Simulation summary

Q: What does HSE06 hybrid DFT give for V_O near the a-HfO<sub>2</sub>/a-InGa<sub>3</sub>Zn<sub>2</sub>O<sub>8</sub> interface (1.0 Å into the amorphous HfO2 from interface 1, total charge 0, reaction: the O vacancy + H2 → 2 H on its cations) (remark: one path at one site in one model; the H2 is bound to the site; an end point may not be fully relaxed; more than one step, with one saddle converged; the path dips below its end; not checked against measurements)?
A: The reverse barrier is 1.59 eV.

Task: estimate the ωB97M-V//r2SCAN+rVV10 result for the etch step (*Si)Si(OH)3 + HF(g) → *SiH + SiF(OH)3(g) (HF breaking the last Si-Si back bond; once the site has reacted with 2 H2O) on Si(100) 2×1 with both atoms of every dimer bearing one H (in-plane supercell area: 1.18 nm2) (remark: r2SCAN+rVV10 missed its lab check on barriers).
Answer: activation barrier (from the adsorbed state) 1.63 eV, transition-state energy (relative to the separated reactants) 1.19 eV and reverse barrier (from the adsorbed products) 3.19 eV

Task: estimate the HSE06 hybrid DFT result for a C interstitial neighboring O in an interstitial position (C<sub>i</sub>–O<sub>i</sub>) in 4H-SiC (4H polytype, charge -1, spin 1/2, about Cs symmetry, nucleus: Si with 4 C at 1.83 to 1.89 Å, 2.61 Å from the atom with the most spin, mean of 2 alike) (remark: the isotropic part lacks core polarization).
Answer: principal ²⁹Si hyperfine value (smallest in size) -94.7 MHz, principal ²⁹Si hyperfine value (middle in size) -95.6 MHz and principal ²⁹Si hyperfine value (largest in size) -118 MHz

Task: estimate the GGA-PBEsol result for H interstitial migration in cuprite Cu<sub>2</sub>O (path: the lowest for long-range travel, charge +1) (remark: not checked against measurements).
Answer: lowest principal value of the saddle's elastic dipole less the ground state's orientation average (positive if it expands the crystal) 0.6 eV, middle principal value of the saddle's elastic dipole less the ground state's orientation average (positive if it expands the crystal) 1.3 eV and highest principal value of the saddle's elastic dipole less the ground state's orientation average (positive if it expands the crystal) 1.3 eV

Task: estimate the CCSD(T)-corrected RPA+rSE//r2SCAN+rVV10 result for GaMe3 adsorbed on α-cristobalite SiO2(101) with 2.4 OSiMe3 and 2.4 OH per nm² (undissociated, 0.61 molecules/nm²) (remark: not checked against measurements; distant slab atoms move, so it may depend on the cell's size; one of several forms of this termination).
Answer: adsorption energy (negative if bound) -0.61 eV

Task: estimate the DFT-LDA result for perovskite (BaTiO<sub>3</sub>)_8 containing 5 substitutional Ca at Ba positions (one SQS realization, cell and positions fully optimized at 0 GPa, Pmm2, axes a<sub>pc</sub> ≤ b<sub>pc</sub> ≤ c<sub>pc</sub>) (remark: the same calculation in PBEsol on the r2SCAN+rVV10 structure missed its lab check).
Answer: optical permittivity along a 6.20, optical permittivity along b 6.21 and optical permittivity along c 5.63

Task: estimate the LAK result for BaPd2Sb2 (I4/mmm) (r2SCAN structure) (remark: without dispersion, so weakly bound layers or chains may lie too far apart).
Answer: ballistic conductance per area (across the (001) plane) 0.536 ×10¹⁵ S/m², ballistic conductance per area (across the (100) plane) 0.442 ×10¹⁵ S/m², ballistic conductance per area (across the (110) plane) 0.431 ×10¹⁵ S/m², ballistic conductance per area (across the (101) plane) 0.460 ×10¹⁵ S/m² and ballistic conductance per area (across the (111) plane) 0.445 ×10¹⁵ S/m²

Q: What does LAK on r2SCAN geometries give for an O atom (bonded to 2 In and 2 Ga; to 1 In and 2 Ga without the defect; 2.63 Å from the defect) at an O vacancy holding one H (charge -1; as H on metal; the missing O was bonded to 1 In and 2 Ga; nearest metals Ga at 1.7 Å, Ga at 1.9 Å, In at 2.0 Å, In at 3.2 Å and Ga at 3.2 Å) in In-Ga-O in the amorphous phase (In:Ga at. ratio 3:1) (remark: such values missed their lab check; a learned potential made the glass; it may ionize in a larger cell; metals trap two of the electrons, and in HSE06 such forms are almost never as stable as charge +1)?
A: The quadrupole coupling C_Q of ¹⁷O is -2.22 MHz.